## Li2LuCu2Te4 (R-3m)
r2SCAN+D4 results
formation energy: -0.79 eV/atom